Computed values

[DFT-HSE06] paramontroseite vanadium dioxide, +3.6% shear strain between [001] and [100]: largest on-site spin moment = 0.889 μ_B, elastic strain energy = 2.048 meV per atom, shear stress component = 1.691 GPa